{"formula": "Li2SnGeS4", "sg": "Cm", "xc": "DFT-HSE06", "mean bond length at the S site for 3-fold coordination [angstrom]": 2.393}
{"formula": "ordered Mg0.875Zn0.125", "sg": "Fm-3m", "xc": "SOGGA", "formation energy from the elements [eV/atom]": 0.02}